According to DFT-PBEsol, a neutral Bi-on-Tl antisite (site 1 of 2) in YTl2BiS4 [P2/m] (32-atom cell) has a theoretical highest occupied to lowest unoccupied eigenvalue gap of 0.000 eV.